DFT results

- Np2SnCl8 (space group No. 12): r2SCAN+rVV10 electron mass (along b) 3.3 m_e, electron mass (at 19° from [10−1]) 18 m_e
- Cs10O3Br4 (space group No. 139): r2SCAN+rVV10 energy above hull 62 meV/atom, cohesive energy 2.88 eV/atom, density 4.30 g/cm³
- W3Te2S4 (space group No. 156): r2SCAN+rVV10 shifted to the HSE06 gap refractive index at long wavelengths 3.66, electronic permittivity 13.4, refractive index at 589 nm 3.80, birefringence at long wavelengths 0.904, birefringence at 589 nm 0.660, onset of direct absorption at 1 per μm 1.15 eV
- Rb3Np2VS6 (space group No. 12): r2SCAN+rVV10 sizes of spin moments (with spin-orbit coupling, Np) 3.22 μB, sizes of spin moments (with spin-orbit coupling, V) 2.39 μB, net spin moment (with spin-orbit coupling) 9.73 μB per formula unit